Computed values

* surface reaction CCHCCCHCHCC_ads → CHCCCHCHCC_ads + C_ads over Rh(100): RPBE//rev-vdW-DF2 (remark: close to its periodic image, so may depend on the cell's size) intrinsic activation energy of the surface step, from the adsorbed reactant 1.28 eV
* the reaction SiN(C(CH3)(NCH3))(CH3)* → Me-amd* + Si* on Co/Si-terminated CoSi2(110), Me-amd: N,N'-dimethylacetamidinate: r2SCAN+rVV10//rev-vdW-DF2 (remark: the same calculation in rev-vdW-DF2 missed its lab check) intrinsic activation energy of the surface step, from the adsorbed reactant 0.81 eV